Calculated properties

[r²SCAN] NiTi7N8 [Fm-3m]: K_0 = 287 GPa